1. cubic perovskite TiBaO$_3$, under biaxial strain of +1% in the (111) plane: LDA hole mass (harmonic mean over directions) 1.122 m_e
2. FeBiO$_3$ [R3m, No. 160]: GGA-PBE lattice constant a 5.667 Å, lattice constant c 7.179 Å, density 7.805 g/cm³, mean distance to the nearest neighbour 1.982 Å [expt.: FeBiO3 (R3c): density 8.38 g/cm³ (bulk)]